Simulation summary

Q: What does optB86b-vdW give for Si4Ge2CSn (space group Pm) (remark: doubtful: it includes the strain energy of another functional's geometry)?
A: The energy of mixing from Si4Ge3Sn and Si4C3Sn in the Pm structure is 18.08 meV/atom.

Q: What does DFT-PBE give for Cd_Bi (site 2 of 2) in rhombohedral MgBi2TiS6 (magnesium bismuth titanium sulfide) (space group R3) (1 in 6) (remark: doubtful: it includes the strain energy of another functional's geometry)?
A: The substitution energy is 0.51 eV.

Q: What does PBE+D3(BJ) give for AsNbS4 (space group Cm)?
A: The mean spacing of the layers is 5.881 Å.

Task: estimate the MACE-MPA-0 (machine-learned potential) result for trigonal intermetallic Ni6AuCu2Sn3 (space group P-3m1).
Answer: bulk modulus 153 GPa

Q: What does PBE+D3(BJ) give for neutral V_Li in hexagonal NaLiO (sodium lithium oxide) (space group P6_3/mmc) (24-atom cell) (remark: doubtful: the moment doesn't fit the electron count, so bands are partly filled on this k-mesh)?
A: The net spin moment of the cell is 0.751 μB and the largest spin moment on one atom is 0.163 μB.

Task: estimate the DFT-HSE06 result for neutral Se_i in monoclinic CdZn5Se5Te (space group Cm) (36-atom cell).
Answer: calculated widest gap near the Fermi level 1.940 eV and calculated gap between filled and empty levels 1.940 eV

Task: estimate the revPBE result for HfPtSi2 (space group Pmn21).
Answer: density of states within about 0.2 eV of the Fermi level 0.302 states/eV per atom

Task: estimate the MACE-MPA-0+D3(BJ) (machine-learned potential) result for rhombohedral ordered Sn0.2Si0.8C (space group R3m).
Answer: elastic constant C44 105.0 GPa, Poisson's ratio (Hill average) 0.236 and Vickers hardness (empirical estimate) 19.80 GPa

Q: What does DFT-PBE give for the (10-10) surface plane of trigonal AlGa2N3 (aluminum gallium nitride) (space group P-3m1) (10.3 Å film)?
A: The work function is 5.30 eV.

Task: estimate the optB88-vdW result for the (100) surface of PbCd4Se5 (space group Imm2) (4.4 Å film).
Answer: ionization energy 5.79 eV

Task: estimate the DFT-PBEsol result for the (10-10) surface plane of trigonal intermetallic CuAl3 (space group P-3m1) (7.3 Å film).
Answer: calculated band gap 0.00 eV

Task: estimate the DFT-PBE result for orthorhombic FeTeS (space group Pmn2_1).
Answer: lattice constant a 3.664 Å, lattice constant b 4.857 Å, lattice constant c 5.858 Å, density 6.865 g/cm³, mean distance to the nearest neighbour 2.367 Å and shortest distance between two atoms 2.305 Å

Task: estimate the PET-OMat-S (machine-learned potential) result for the (100) surface of Mo2CoS4 (space group C2/m) (11.3 Å film).
Answer: surface energy 2.31 J/m2

Q: What does B3LYP give for orthorhombic Mg2CdS3 (magnesium cadmium sulfide) (space group Cmc2_1)?
A: The calculated band gap is 4.11 eV.

Task: estimate the DFT (LDA) result for neutral V_Si (site 1 of 4) in orthorhombic ordered Si1.5Ge0.5C (space group Pmm2) (24-atom cell).
Answer: density of states within about 0.4 eV of the Fermi level 0.141 states/eV per atom

Task: estimate the DFT-PBEsol result for tetragonal Cs2AgInBr2Cl4 (space group I4/mmm) (remark: doubtful: the cell and its end members may not have kept one structure).
Answer: energy of mixing from Cs2AgInBr6 and Cs2AgInCl6 in the Fm-3m structure 5.673 meV/atom